DFT results

According to HSEsol, TlY3P4 in #221 has a calculated band gap of 0.00 eV.

According to PBE+SOC, NbV in Pm-3m has a near-Fermi-level density of states (DOS, window half-width ≈ 0.2 eV) of 1.884 states/eV per atom and an average Fermi velocity of 3.870 10⁵ m/s.